{"formula": "cubic V7Ru", "sg": "#229", "case": "neutral Ru-on-vanadium antisite defect (Ru_V) (next to 8 V), 32-atom supercell", "xc": "HISS", "DOS within ~0.4 eV of E_F [states/eV per atom]": 0.922}
{"formula": "VW3CN3", "sg": "P3m1", "case": "neutral N interstitial, 32-atom cell, from the pure elements", "xc": "r²SCAN+SOC", "formation energy [eV]": 3.55}
{"formula": "tetragonal MgTaPt2(110) surface", "sg": "#123", "case": "12.1 Å slab", "xc": "r2SCAN meta-GGA", "calculated E_gap [eV]": 0.00}
{"formula": "monoclinic Fe2Pt2Pd5(010) surface", "sg": "#12", "case": "7.6 Å slab", "xc": "r2SCAN meta-GGA", "WF [eV]": 4.84}
{"formula": "monoclinic SbGaSe2Te", "sg": "#6", "case": "two-dimensional (2D) nanosheet, 1-layer", "xc": "rev-vdW-DF2", "calculated E_g^dir [eV]": 0.741}
{"formula": "orthorhombic calcium orthostannate (Ca2SnO4)", "sg": "#55", "case": "Zr substitutional on Ca (Zr_Ca), 1 out of 8", "xc": "r²SCAN+D3(BJ)-ATM", "energy of substitution [eV]": 1.41}
{"formula": "tetragonal MgSc5Ir4(101) surface", "sg": "#123", "case": "12.3 Å slab", "xc": "HSE06 hybrid DFT", "remark": "doubtful: it includes the strain energy of another functional's geometry", "surface energy σ [J m⁻²]": 2.11}
{"formula": "orthorhombic ScPoBr", "sg": "#59", "case": "neutral Po-on-Sc antisite defect (Po_Sc), 24-atom supercell", "xc": "revPBE0", "calculated largest E_g near the Fermi energy [eV]": 0.879, "calculated energy separation between the highest filled and lowest empty states [eV]": 0.879, "largest local magnetic moment (spin contribution) [Bohr magnetons]": 0.377}